Calculated properties

Fe2Mn4V5 (I4/mmm) | r²SCAN | largest atomic moment: 2.65 μB | magnetisation: 0.34 T | size of the spin polarisation at Fermi level: 15 %